According to transition-state theory on rev-vdW-DF2//r2SCAN+rVV10, the reaction MoCl5 → MoCl4* + Cl* at a full inhibitor layer of trimethylamine (bound by NMe3 → C3H8N* + ½ H2; 3.3 per nm²), less one molecule per cell, on clean Mo(110) (supercell area 1.54 nm², p_gas = 10 Pa) (remark: not checked against measurements; from a constrained structure, not a true saddle; other bonds change too; with estimated vibrations) has a Arrhenius activation energy of the reaction from the adsorbed state (400 °C) of 0.41 eV, a log10 of the rate constant of the reaction from the adsorbed state in s⁻¹ (400 °C) of 10.2, a log10 of the reverse rate constant in s⁻¹ (400 °C) of 0.3 and a log10 of the reaction probability per collision (400 °C) of 0.0.